Relaxed structures from a DFT study of an O vacancy near the interface of Al2O3 on In-terminated InP(001)

They can include metastable forms and reference structures, such as a clean host or a free molecule. Learned potentials proposed many of the starting structures, and made any amorphous part.

A periodic cell (Al58H2In56O97P48, charge +2), relaxed in r2SCAN:
261
Lattice="11.8136 0 0 0 11.8136 0 0.3338 0.4991 31.6408" pbc="T T T"
In 9.004 3.014 0.107
In 2.721 3.287 0.087
In 6.478 5.679 0.089
In 11.565 6.356 0.116
O 7.904 10.895 0.12
In 0.469 0.045 0.341
In 3.276 8.916 0.363
In 6.063 0.061 0.466
In 8.874 9.207 0.848
P 4.512 4.711 1.548
P 10.312 4.667 1.626
P 1.527 7.52 1.642
P 7.439 1.795 1.707
P 1.604 1.755 1.827
P 7.327 7.482 1.805
P 4.492 10.555 1.904
P 10.59 10.709 1.907
In 5.913 3.289 3.143
In 3.043 6.119 3.131
In 8.951 0.331 3.219
In 11.83 3.247 3.151
In 8.906 6.09 3.232
In 0.192 9.073 3.218
In 3.02 0.281 3.324
In 5.945 9.028 3.32
P 1.577 4.643 4.645
P 10.453 7.586 4.649
P 4.572 1.743 4.704
P 10.412 1.782 4.72
P 7.425 4.647 4.724
P 4.434 7.574 4.743
P 7.508 10.563 4.665
P 1.591 10.551 4.761
In 8.978 9.082 6.142
In 6.026 0.223 6.171
In 11.874 0.251 6.17
In 3.026 3.182 6.167
In 8.911 3.205 6.215
In 0.104 6.125 6.151
In 5.963 6.137 6.197
In 3.034 9.087 6.253
P 7.479 7.622 7.633
P 10.423 10.558 7.646
P 1.565 1.701 7.653
P 7.474 1.69 7.685
P 4.502 4.643 7.665
P 10.433 4.667 7.656
P 1.547 7.593 7.681
P 4.542 10.574 7.671
In 3.037 0.228 9.15
In 11.892 3.177 9.145
In 8.948 6.153 9.132
In 8.953 0.213 9.159
In 5.983 3.182 9.154
In 3.031 6.119 9.154
In 6.004 9.085 9.151
In 11.877 9.083 9.151
P 4.507 1.71 10.626
P 10.434 1.688 10.629
P 1.538 4.669 10.626
P 7.475 4.673 10.604
P 4.532 7.581 10.614
P 10.422 7.598 10.638
P 7.478 10.548 10.632
P 1.536 10.569 10.614
In 6.013 0.251 12.101
In 3.014 3.194 12.095
In 8.959 3.203 12.085
In 6.016 6.132 12.139
In 2.997 9.045 12.052
In 8.934 9.063 12.126
In 11.885 0.211 12.155
In 11.884 6.125 12.155
P 4.492 10.527 13.459
P 1.523 1.765 13.584
P 7.486 1.756 13.557
P 4.508 4.644 13.575
P 10.418 4.63 13.628
P 1.54 7.63 13.612
P 7.515 7.571 13.641
P 10.374 10.54 13.614
In 3.054 12.039 14.91
In 3.024 6.112 15.049
In 6.005 9.158 14.979
In 8.933 0.283 15.077
In 5.967 3.166 15.078
In 11.792 9.02 15.13
In 11.852 3.169 15.183
In 8.972 6.062 15.183
P 4.65 1.461 16.445
P 4.612 7.584 16.448
P 1.432 10.73 16.375
P 7.288 10.762 16.469
P 7.443 4.564 16.643
P 1.577 4.689 16.578
P 10.417 1.629 16.667
P 10.504 7.446 16.742
In 2.976 9.112 17.491
In 8.825 9.113 17.567
In 3.038 2.912 17.655
In 6.324 6.422 17.966
In 0.335 0.397 18.205
In 8.842 2.965 18.181
O 1.476 7.956 18.384
In 6.019 0.337 18.479
In 0.5 6.15 18.457
O 7.278 8.111 18.598
O 1.494 2.016 18.782
O 7.758 1.383 19.145
O 4.404 3.318 19.157
H 9.609 4.049 19.289
O 2.621 10.158 19.334
O 8.579 10.236 19.377
O 3.314 5.995 19.673
O 4.272 0.677 19.764
Al 1.259 8.995 19.776
O 5.578 10.242 19.809
O 0.674 4.587 19.906
Al 7.088 9.293 19.918
Al 4.539 4.827 19.999
O 6.017 5.827 19.967
O 11.354 9.329 19.998
O 11.507 11.769 20.125
Al 1.081 2.903 20.237
Al 10.05 10.658 20.345
Al 3.921 10.846 20.346
O 11.703 6.952 20.65
Al 4.341 2.234 20.742
Al 7.91 1.409 20.958
O 11.365 2.45 20.994
O 6.205 2.176 21.111
Al 3.027 6.816 21.148
O 2.219 8.342 21.134
O 2.544 2.917 21.241
O 9.477 0.447 21.349
Al 0.409 5.488 21.388
O 7.097 8.235 21.382
Al 6.146 6.712 21.54
Al 10.902 8.334 21.512
O 4.696 4.018 21.589
O 9.512 9.563 21.648
O 8.478 3.056 21.681
Al 11.316 0.79 21.816
O 3.118 10.658 22.032
Al 10.202 3.241 22.103
Al 6.643 3.665 22.112
O 2.064 5.649 22.148
O 4.483 6.901 22.148
O 7.241 11.945 22.141
O 4.236 1.186 22.34
O 10.872 4.869 22.365
O 6.872 5.428 22.542
O 1.18 0.896 22.567
Al 3.011 4.061 22.6
O 9.774 7.377 22.633
Al 8.387 8.577 22.688
O 0.271 9.055 22.698
Al 2.095 9.262 22.672
Al 5.903 1.065 22.825
Al 2.816 0.364 22.987
Al 8.88 11.509 23.024
O 10.776 11.466 23.249
O 10.896 2.302 23.437
O 6.443 2.674 23.568
Al 10.168 5.974 23.584
O 1.527 3.734 23.763
O 2.838 8.09 23.816
O 4.069 4.728 23.896
Al 3.749 6.536 23.939
O 8.419 9.984 23.882
Al 0.953 2.05 23.952
O 7.492 7.699 24.012
Al 11.686 10.207 24.012
O 8.736 1.115 24.165
Al 7.208 5.987 24.228
O 1.686 10.246 24.339
O 8.882 5.166 24.438
O 2.738 1.239 24.545
O 6.068 0.44 24.615
O 11.603 6.372 24.58
Al 7.241 1.752 24.819
Al 1.088 5.111 24.862
O 5.22 6.781 24.885
Al 10.199 1.654 25.096
Al 2.316 8.86 25.308
Al 8.008 8.954 25.298
O 11.982 1.463 25.409
Al 4.986 4.65 25.417
O 6.736 4.785 25.44
O 2.508 5.995 25.373
O 10.813 9.537 25.401
O 6.193 9.552 25.6
O 9.243 7.57 25.81
Al 11.098 7.72 25.806
Al 8.437 4.131 25.935
O 10.126 3.32 26.01
Al 3.663 1.434 26.055
O 4.572 3.023 26.145
Al 5.327 8.098 26.066
Al 6.015 11.252 26.093
O 7.737 2.502 26.273
O 9.631 0.488 26.506
O 0.967 4.313 26.455
O 1.021 8.421 26.46
O 3.618 8.567 26.475
O 4.498 11.826 26.773
O 8.395 9.748 26.904
Al 10.039 10.561 26.873
Al 0.726 0.964 26.956
Al 2.576 5.1 27.112
O 4.45 5.405 27.053
O 12.045 11.153 27.092
Al 11.369 3.571 27.249
O 10.983 6.531 27.178
O 2.338 1.499 27.267
Al 9.21 6.639 27.308
O 6.451 7.493 27.325
O 8.559 5.036 27.493
O 6.876 12.06 27.475
Al 8.35 1.316 27.642
Al 0.533 9.603 27.727
Al 4.773 3.664 27.908
O 11.543 1.974 28.036
Al 2.747 8.001 27.976
O 1.884 6.445 28.075
O 10.714 9.382 28.219
O 3.029 3.832 28.337
Al 7.547 8.879 28.335
Al 5.533 6.354 28.4
Al 12.028 6.138 28.515
O 4.81 2.072 28.637
Al 5.259 12.142 28.591
O 6.078 4.649 28.719
O 8.77 7.507 28.713
O 8.373 2.653 28.829
O 11.608 4.445 28.82
O 1.952 9.468 28.76
O 5.968 9.681 28.814
Al 2.994 1.993 28.904
O 4.134 7.49 28.881
Al 7.798 4.253 28.966
O 9.32 12.152 29.087
O 3.443 11.977 29.314
Al 10.857 1.122 29.447
Al 10.009 8.46 29.633
O 11.514 7.216 29.729
O 8.485 9.634 29.737
Al 2.049 11.025 29.751
Al 5.157 8.564 29.863
O 0.384 11.824 29.887
O 6.219 7.13 30.019
Al 8.047 11.302 30.002
O 6.398 12.055 30.045
O 1.817 2.35 30.196
Al 0.528 3.551 30.199
O 8.111 4.836 30.65
O 10.939 2.458 30.72
H 4.427 3.153 30.854
O 1.242 4.839 31.18
O 10.365 8.464 31.385
O 2.119 10.775 31.472

A periodic cell (Al58H2In56O97P48, charge +2), relaxed in HSE06:
261
Lattice="11.8136 0 0 0 11.8136 0 0.3338 0.4991 31.6408" pbc="T T T"
In 8.99 3.037 0.144
In 6.382 5.638 0.093
In 11.554 6.271 0.14
In 2.738 3.303 0.163
O 7.896 10.928 0.234
In 0.391 0.047 0.38
In 6.053 0.1 0.498
In 8.887 9.175 0.841
In 2.824 9.136 1.127
P 4.482 4.703 1.613
P 7.422 1.81 1.743
P 10.302 4.638 1.673
P 1.584 1.732 1.828
P 7.304 7.458 1.75
P 1.368 7.351 1.872
P 10.557 10.677 1.948
P 4.564 10.589 2.013
In 11.822 3.202 3.203
In 5.897 3.28 3.205
In 8.854 6.067 3.242
In 8.923 0.312 3.255
In 3.089 6.046 3.282
In 2.99 0.318 3.408
In 5.995 8.948 3.385
In 0.047 9.047 3.383
P 10.377 1.764 4.747
P 1.542 4.604 4.707
P 10.348 7.536 4.735
P 7.486 10.548 4.698
P 4.551 1.75 4.761
P 7.396 4.645 4.755
P 4.432 7.579 4.804
P 1.556 10.546 4.789
In 5.999 0.201 6.21
In 11.842 0.238 6.208
In 3.001 3.163 6.237
In 8.891 3.191 6.242
In 0.073 6.096 6.202
In 8.923 9.07 6.219
In 5.953 6.116 6.258
In 3.006 9.089 6.294
P 1.524 1.686 7.688
P 7.442 1.686 7.7
P 4.47 4.639 7.702
P 10.394 4.653 7.689
P 1.513 7.589 7.697
P 7.433 7.614 7.692
P 4.506 10.572 7.703
P 10.389 10.554 7.676
In 3.003 0.22 9.174
In 8.921 0.208 9.173
In 5.956 3.168 9.171
In 11.86 3.165 9.169
In 2.999 6.118 9.171
In 8.923 6.139 9.16
In 5.961 9.08 9.184
In 11.849 9.075 9.165
P 4.473 1.704 10.637
P 10.398 1.681 10.644
P 1.506 4.664 10.634
P 7.442 4.662 10.62
P 4.49 7.577 10.638
P 10.392 7.597 10.649
P 7.443 10.55 10.644
P 1.504 10.559 10.628
In 5.98 0.246 12.096
In 11.855 0.204 12.149
In 2.984 3.189 12.088
In 8.927 3.191 12.084
In 5.985 6.124 12.132
In 11.859 6.124 12.144
In 2.964 9.043 12.057
In 8.903 9.058 12.116
P 4.46 10.526 13.461
P 7.454 1.746 13.557
P 1.499 1.754 13.579
P 4.482 4.633 13.569
P 10.391 4.628 13.613
P 1.512 7.621 13.614
P 7.484 7.568 13.635
P 10.343 10.533 13.606
In 3.028 12.034 14.895
In 8.9 0.267 15.045
In 3.006 6.102 15.02
In 5.973 9.149 14.952
In 5.938 3.156 15.054
In 11.828 3.171 15.142
In 8.946 6.054 15.146
In 11.763 9.018 15.098
P 4.625 1.456 16.438
P 4.589 7.572 16.427
P 1.407 10.719 16.36
P 7.267 10.742 16.454
P 10.379 1.637 16.625
P 7.42 4.559 16.618
P 1.566 4.668 16.552
P 10.479 7.435 16.712
In 2.944 9.092 17.447
In 8.788 9.084 17.52
In 3.027 2.91 17.636
In 6.301 6.41 17.932
In 0.299 0.43 18.124
In 8.8 2.953 18.134
In 6.009 0.325 18.426
In 0.465 6.137 18.374
O 1.476 7.92 18.369
O 7.266 8.079 18.584
O 1.474 2.015 18.762
O 7.712 1.389 19.145
O 4.39 3.294 19.158
H 9.559 3.974 19.306
O 2.641 10.117 19.309
O 8.58 10.2 19.346
O 3.317 5.96 19.662
Al 1.273 8.965 19.748
O 4.294 0.657 19.772
O 5.587 10.223 19.803
O 0.632 4.588 19.871
O 6.018 5.803 19.945
Al 7.086 9.27 19.886
Al 4.542 4.804 19.985
O 11.38 9.337 19.983
O 11.47 11.777 20.049
Al 1.07 2.915 20.203
Al 10.047 10.632 20.291
Al 3.933 10.82 20.313
O 11.697 6.958 20.626
Al 4.332 2.219 20.727
Al 7.895 1.42 20.945
O 11.376 2.447 21.016
O 6.195 2.185 21.144
Al 3.022 6.785 21.124
O 2.24 8.32 21.108
O 2.53 2.917 21.214
O 9.47 0.456 21.325
Al 0.386 5.493 21.347
O 7.098 8.222 21.37
Al 6.143 6.697 21.501
Al 10.915 8.336 21.476
O 4.684 4.015 21.588
O 9.528 9.556 21.611
Al 11.329 0.751 21.717
O 8.464 3.062 21.698
O 3.12 10.658 22.005
Al 10.192 3.247 22.09
Al 6.64 3.676 22.12
O 2.041 5.633 22.127
O 4.479 6.86 22.122
O 7.252 11.992 22.176
O 4.222 1.205 22.353
O 10.857 4.884 22.353
O 6.862 5.442 22.548
O 1.172 0.908 22.555
Al 3.002 4.058 22.557
O 9.79 7.395 22.62
O 0.299 9.05 22.647
Al 2.123 9.245 22.63
Al 8.404 8.59 22.654
Al 5.893 1.097 22.823
Al 8.903 11.555 23.002
Al 2.809 12.165 22.972
O 10.806 11.484 23.194
O 10.874 2.399 23.482
O 6.417 2.703 23.601
Al 10.148 5.99 23.569
O 1.546 3.729 23.75
O 2.875 8.08 23.778
O 8.455 10.019 23.842
Al 0.882 2.083 23.891
O 4.065 4.699 23.892
Al 3.785 6.519 23.919
Al 11.717 10.207 23.929
O 7.557 7.741 24.024
O 8.769 1.13 24.185
Al 7.144 6.048 24.232
O 1.698 10.213 24.302
O 8.855 5.249 24.476
O 2.764 1.105 24.574
O 11.576 6.39 24.588
O 6.092 0.45 24.651
Al 7.267 1.765 24.813
Al 1.082 5.135 24.807
O 5.287 6.858 24.782
Al 10.2 1.765 25.114
Al 5.016 4.406 25.327
O 2.499 6.02 25.321
Al 2.323 8.828 25.258
Al 8.086 9.014 25.267
O 10.874 9.551 25.344
O 11.995 1.556 25.406
O 6.71 4.799 25.43
O 6.305 9.543 25.689
Al 11.102 7.742 25.812
O 9.239 7.66 25.891
Al 8.427 4.209 25.958
Al 5.322 8.114 25.991
Al 3.687 1.269 26.058
O 4.623 2.841 26.104
O 10.121 3.412 26.056
Al 6.108 11.265 26.128
O 7.772 2.549 26.248
O 0.96 4.344 26.41
O 3.631 8.586 26.437
O 9.716 0.599 26.525
O 1.057 8.428 26.46
O 8.568 9.954 26.81
Al 10.22 10.682 26.753
O 4.575 11.729 26.849
Al 0.753 1.008 26.922
O 4.415 5.257 26.924
Al 2.556 5.068 27.041
O 12.064 11.187 27.01
O 10.984 6.571 27.207
O 2.387 1.384 27.288
Al 11.396 3.608 27.254
Al 9.221 6.719 27.371
O 6.139 7.429 27.412
O 8.486 5.156 27.525
O 6.939 12.127 27.49
Al 8.41 1.391 27.639
Al 0.6 9.652 27.681
Al 4.731 3.519 27.817
Al 2.745 8.019 27.944
O 11.614 2.016 28.033
O 1.927 6.432 28.028
O 3.008 3.768 28.244
O 10.798 9.419 28.187
Al 5.368 6.065 28.301
Al 8.055 9.311 28.369
Al 12.077 6.161 28.501
O 6.032 4.463 28.617
Al 5.322 12.162 28.621
O 4.787 2.025 28.666
O 8.832 7.719 28.723
O 1.981 9.505 28.739
O 8.435 2.736 28.783
O 11.652 4.478 28.82
O 6.392 9.744 28.797
Al 2.985 1.946 28.931
O 4.098 7.519 28.896
Al 7.766 4.277 28.976
Al 5.674 8.25 29.031
O 9.362 0.48 29.132
O 3.487 11.941 29.392
Al 10.93 1.191 29.454
O 11.615 7.244 29.735
Al 10.218 8.513 29.682
Al 2.075 11.016 29.791
O 6.198 6.826 29.885
O 8.832 9.857 29.855
O 0.413 11.837 29.895
Al 8.163 11.464 30.13
O 6.459 12.09 30.077
O 1.812 2.356 30.186
Al 0.56 3.579 30.212
O 10.959 2.504 30.733
O 8.054 4.804 30.673
H 4.371 3.254 30.789
O 1.265 4.861 31.193
O 10.447 8.423 31.438
O 2.059 10.748 31.508

A periodic cell (Al58H2In56O97P48, charge +1, net moment 1 μB), relaxed in HSE06:
261
Lattice="11.8136 0 0 0 11.8136 0 0.3338 0.4991 31.6408" pbc="T T T"
In 2.696 3.273 0.105
In 6.438 5.622 0.135
In 11.53 6.322 0.118
O 7.898 10.842 0.099
In 9.004 3.034 0.162
In 0.398 11.775 0.409
In 6.107 0.059 0.462
In 3.142 8.954 0.607
In 8.858 9.167 0.86
P 4.494 4.662 1.585
P 7.448 1.776 1.733
P 10.313 4.661 1.667
P 1.473 7.434 1.711
P 1.572 1.71 1.807
P 7.315 7.441 1.809
P 4.556 10.552 1.924
P 10.547 10.647 1.967
In 11.838 3.21 3.174
In 5.908 3.251 3.181
In 3.08 6.072 3.184
In 3.009 0.265 3.327
In 8.942 0.31 3.268
In 8.886 6.062 3.268
In 0.157 9.026 3.289
In 5.966 8.974 3.36
P 4.552 1.714 4.722
P 10.403 1.77 4.741
P 1.567 4.621 4.666
P 7.406 4.622 4.747
P 10.419 7.55 4.697
P 7.491 10.541 4.693
P 4.429 7.564 4.774
P 1.58 10.539 4.766
In 6.008 0.199 6.192
In 11.87 0.229 6.18
In 3.019 3.16 6.184
In 8.906 3.185 6.234
In 0.099 6.094 6.176
In 5.959 6.113 6.223
In 8.962 9.062 6.177
In 3.023 9.079 6.266
P 1.546 1.69 7.665
P 7.454 1.68 7.694
P 4.482 4.631 7.68
P 10.415 4.654 7.675
P 1.531 7.586 7.69
P 7.457 7.61 7.659
P 4.52 10.563 7.691
P 10.408 10.553 7.659
In 11.881 3.163 9.149
In 8.939 6.14 9.139
In 11.866 9.074 9.149
In 3.02 0.222 9.153
In 8.939 0.203 9.158
In 5.97 3.169 9.155
In 3.019 6.112 9.154
In 5.986 9.075 9.159
P 4.488 1.704 10.63
P 10.416 1.682 10.633
P 1.522 4.664 10.629
P 7.458 4.664 10.611
P 4.511 7.576 10.624
P 10.405 7.598 10.641
P 7.459 10.547 10.637
P 1.521 10.563 10.618
In 2.985 9.045 12.045
In 5.996 0.246 12.088
In 11.872 0.206 12.141
In 3 3.189 12.082
In 8.944 3.194 12.075
In 6.003 6.127 12.124
In 11.874 6.127 12.136
In 8.919 9.059 12.111
P 4.475 10.529 13.462
P 7.47 1.749 13.554
P 1.515 1.755 13.579
P 4.496 4.639 13.566
P 10.404 4.633 13.612
P 1.528 7.628 13.609
P 7.498 7.572 13.636
P 10.36 10.537 13.605
In 3.041 12.035 14.902
In 8.917 0.272 15.048
In 3.02 6.11 15.019
In 5.989 9.155 14.959
In 5.954 3.163 15.053
In 11.845 3.176 15.142
In 11.783 9.027 15.103
In 8.961 6.061 15.151
P 4.641 1.464 16.441
P 4.597 7.582 16.436
P 1.419 10.729 16.379
P 7.285 10.748 16.461
P 10.4 1.641 16.628
P 7.429 4.57 16.623
P 1.579 4.679 16.555
P 10.497 7.443 16.719
In 2.952 9.098 17.47
In 8.808 9.094 17.536
In 3.038 2.917 17.638
In 6.311 6.421 17.945
In 8.82 2.96 18.135
In 0.308 0.441 18.158
In 6.023 0.332 18.44
In 0.485 6.142 18.396
O 1.48 7.933 18.397
O 7.274 8.097 18.587
O 1.492 2.028 18.772
O 7.747 1.382 19.133
O 4.391 3.316 19.16
H 9.586 4.004 19.28
O 2.659 10.117 19.334
O 8.607 10.2 19.363
O 3.335 5.993 19.683
O 4.296 0.667 19.763
Al 1.283 8.975 19.782
O 5.603 10.239 19.814
O 0.669 4.602 19.886
Al 7.103 9.281 19.9
Al 4.548 4.82 20
O 6.023 5.82 19.954
O 11.395 9.345 20.033
O 11.493 11.784 20.076
Al 1.091 2.921 20.223
Al 10.067 10.643 20.327
Al 3.946 10.835 20.335
Al 4.35 2.23 20.729
O 11.709 6.966 20.662
Al 7.923 1.411 20.94
O 11.388 2.453 21.001
O 6.217 2.18 21.108
Al 3.041 6.813 21.148
O 2.238 8.338 21.15
O 2.55 2.928 21.237
O 9.489 0.444 21.334
Al 0.417 5.499 21.368
O 7.113 8.224 21.372
Al 6.157 6.703 21.522
Al 10.925 8.342 21.523
O 4.71 4.015 21.59
O 9.527 9.561 21.644
O 8.494 3.054 21.673
Al 11.334 0.776 21.771
O 3.127 10.668 22.029
Al 10.217 3.24 22.099
Al 6.66 3.662 22.1
O 2.071 5.65 22.144
O 4.499 6.904 22.146
O 7.263 11.96 22.138
O 4.251 1.195 22.334
O 10.887 4.873 22.356
O 6.894 5.427 22.528
O 1.186 0.901 22.558
Al 3.022 4.069 22.593
O 9.787 7.383 22.643
Al 8.398 8.574 22.676
O 0.292 9.051 22.715
Al 2.112 9.271 22.673
Al 5.921 1.079 22.804
Al 2.827 0.382 22.972
Al 8.903 11.508 23.002
O 10.8 11.464 23.219
O 10.904 2.331 23.453
O 6.47 2.676 23.556
Al 10.195 5.977 23.577
O 1.541 3.739 23.765
O 2.859 8.103 23.82
Al 0.946 2.059 23.936
O 4.077 4.749 23.887
Al 3.76 6.549 23.924
O 8.43 9.981 23.866
O 7.496 7.699 24.01
Al 11.704 10.216 24.005
O 8.768 1.102 24.158
Al 7.259 5.978 24.204
O 1.7 10.25 24.342
O 8.91 5.167 24.436
O 2.75 1.249 24.534
O 6.09 0.447 24.604
O 11.617 6.38 24.584
Al 7.273 1.746 24.791
Al 1.102 5.117 24.855
O 5.209 6.785 24.902
Al 10.209 1.67 25.1
Al 2.329 8.868 25.307
Al 8.02 8.963 25.285
O 11.99 1.466 25.402
Al 4.996 4.713 25.411
O 6.753 4.809 25.428
O 2.519 6 25.372
O 10.835 9.55 25.402
O 6.201 9.563 25.611
O 9.252 7.58 25.807
Al 11.106 7.735 25.806
Al 8.448 4.137 25.941
Al 3.669 1.473 26.045
O 10.136 3.33 26.021
O 4.571 3.073 26.132
Al 5.332 8.107 26.07
Al 6.022 11.274 26.085
O 7.757 2.502 26.241
O 9.64 0.496 26.507
O 0.968 4.337 26.452
O 1.042 8.439 26.468
O 3.628 8.587 26.482
O 4.515 11.869 26.766
O 8.411 9.759 26.885
Al 10.056 10.572 26.869
Al 0.732 0.984 26.953
Al 2.579 5.126 27.101
O 4.457 5.448 27.064
O 12.046 11.176 27.109
O 10.994 6.554 27.178
O 2.343 1.519 27.254
Al 11.382 3.585 27.252
Al 9.223 6.647 27.304
O 6.435 7.519 27.354
O 8.564 5.05 27.494
O 6.884 12.069 27.473
Al 8.361 1.327 27.631
Al 0.545 9.624 27.724
Al 4.773 3.693 27.889
O 11.549 1.987 28.035
Al 2.744 8.033 27.975
O 1.894 6.47 28.073
O 10.729 9.381 28.204
O 3.035 3.86 28.306
Al 7.58 8.898 28.317
Al 5.525 6.357 28.407
Al 12.04 6.152 28.512
O 4.807 2.107 28.619
Al 5.269 12.198 28.585
O 6.083 4.662 28.705
O 8.775 7.515 28.706
O 8.359 2.667 28.792
O 11.614 4.463 28.813
O 1.959 9.505 28.761
Al 2.991 2.036 28.893
O 4.121 7.533 28.909
O 6.017 9.686 28.869
Al 7.798 4.259 28.973
O 9.327 12.18 29.091
O 3.447 12.01 29.311
Al 10.862 1.153 29.458
Al 10.021 8.467 29.625
O 11.522 7.218 29.734
O 8.523 9.653 29.694
Al 5.213 8.539 29.843
Al 2.051 11.071 29.756
O 0.376 11.846 29.929
Al 8.054 11.306 29.984
O 6.409 12.085 30.038
O 6.186 7.088 30.061
O 1.798 2.382 30.151
Al 0.514 3.565 30.205
O 10.908 2.495 30.713
O 8.088 4.808 30.672
H 4.368 3.214 30.79
O 1.224 4.843 31.193
O 10.354 8.457 31.375
O 2.118 10.771 31.467
